compound; case; theory; ω_log (r2SCAN, with any SOC correction) [meV]; r2SCAN London penetration depth λL in the clean limit, including any SOC correction [nm]; r2SCAN superconducting coherence length in the clean limit, including any spin-orbit correction [nm]; relative spread of the superconducting gap over the Fermi surface (r2SCAN, with any SOC correction) [%]; product λ⟨ω²⟩ of EPC constant and mean square phonon frequency in r2SCAN, with any SOC correction [meV²]
cubic NbC; spin-orbit: if heavy; r2SCAN; 24.8; 36; 33; 28; 1353